## TaScC<sub>2</sub> (R-3m)
r²SCAN results
V/N: 11.7 Å³/atom

## Sn<sub>2</sub>AuPd<sub>3</sub> (P-3m1)
r²SCAN results
V/N: 17.3 Å³/atom

## Pd<sub>4</sub>Ca<sub>2</sub>As<sub>3</sub> (I-4m2)
r²SCAN results
V/N: 19.7 Å³/atom

## Mg2GaSbN4 (Pc)
r²SCAN results
V/N: 12.9 Å³/atom

## Dy<sub>5</sub>Si<sub>2</sub>BO<sub>13</sub> (Pm)
r²SCAN results
V/N: 11.7 Å³/atom

## AlSb<sub>3</sub>O<sub>6</sub> (Cmc2<sub>1</sub>)
HSE06 results
V/N: 16.5 Å³/atom

## Nb<sub>2</sub>Se<sub>2</sub>S (P2<sub>1</sub>/m)
r²SCAN+D4 results
V/N: 19.6 Å³/atom

## Rh<sub>48</sub>RuW<sub>23</sub> (Pm)
r²SCAN results
V/N: 14.2 Å³/atom

## SnAsTe3 (R3m)
r²SCAN+D4 results
V/N: 30.1 Å³/atom

## Mg2SeS (P-4m2)
r²SCAN results
V/N: 24.4 Å³/atom

## Hf<sub>4</sub>BN<sub>2</sub> (R-3m)
r²SCAN results
V/N: 13.7 Å³/atom

## AgCu (P4/nmm)
r²SCAN results
V/N: 14.4 Å³/atom